First-principles data

Compound  Space group  Case  Theory  Remark  Result
Cu  Fm-3m  Zn-N pair (Zn on Cu's site and interstitial N), 108-site supercell, 3.16 Å apart, sharing 3 host neighbours, N beside 6 Cu  PBEsol on rescaled r²SCAN geometries  not checked against measurements  E$_b$ (positive if bound) 0.009 eV
amorphous Al$_2$O$_3$ surface bearing 7.2 OH groups per nm²  -  Mo(CO)6 adsorbed on a full inhibitor layer of ethanol (bound by EtOH + OH* → C2H5O* + H2O; 5.4 per nm²), in-plane cell area 1.11 nm²  transition-state theory on ωB97M-V//r²SCAN+rVV10  not checked against measurements; one patch of a glass that a learned potential made; the slab has a lower form; with estimated vibrations  molecular desorption activation energy from the local Arrhenius slope at 250 °C 0.55 eV; common logarithm of k$_{des}$ in s⁻¹ for the molecularly adsorbed species leaving intact at 150 °C 9.9; common logarithm of k$_{des}$ in s⁻¹ for the molecularly adsorbed species leaving intact at 250 °C 11.2; common logarithm of k$_{des}$ in s⁻¹ for the molecularly adsorbed species leaving intact at 350 °C 12.0
bromellite (beryllia)  -  vacancy on the Be sublattice, [defect] = 1×10²⁰ cm⁻³, q = -2, ignoring scattering from mobile carriers  PBEsol (partly with r²SCAN force constants) + T-matrix and Boltzmann transport  the same calculation in r2SCAN missed its lab check on dopants that give free carriers; the defect's scattering is probably a little low; a lower structure may have been missed; this charge state may not be the stable one  lattice thermal conductivity perpendicular to the c axis at 300 K 188 W/m-K; κ$_{ph}$(300 K) along c 192 W/m-K
HfO$_2$ (tetragonal, P42/nmc) with [Si] = 12.5% of cation sites and the dopants filling consecutive cation planes normal to the FE-phase a axis one by one  -  unstrained Hf$_{28}$Si$_4$O$_{64}$ supercell  r²SCAN  not checked against measurements; the tetragonal cell is distorted, and is tetragonal only on average  smallest pseudocubic lattice constant 5.055 Å; b$_{pc}$ (a$_{pc}$ ≤ b$_{pc}$ ≤ c$_{pc}$) 5.081 Å; longest edge of the pseudocubic cell 5.150 Å